Compound; Space group; Method; Result
ScYSe₃; R3c; r²SCAN+rVV10; "minimum Sc–Se interatomic distance 2.67 Å; minimum Y–Se interatomic distance 2.82 Å"
NpGdRa₂O₆; Fm3̄m; r²SCAN+U; "minimum Np–O interatomic distance 2.15 Å; minimum Gd–O interatomic distance 2.28 Å; minimum Ra–O interatomic distance 3.13 Å"
Heusler InCu₂Y; -; DFT (r2SCAN); "minimum Cu–In interatomic distance 2.86 Å; minimum Y–Cu interatomic distance 2.86 Å"
Ga₂AuNiSr; P4/nmm; DFT (r2SCAN); "minimum Ni–Ga interatomic distance 2.39 Å; minimum Au–Ga interatomic distance 2.64 Å; minimum Sr–Ni interatomic distance 3.27 Å"